compound	theory	remark	barrier for exchange with a surface atom [eV]
single Co adatom on Zn-substituted Al(111) (Zn in 1/4 of the top layer)	RPBE	not checked against measurements; the search for paths was incomplete; a lower route may have been missed; the adatom is metastable, as it's lower once it enters or rearranges the surface; a saddle lies slightly off the traced path; functionals disagree on its spin; the added element's arrangement is assumed	0.172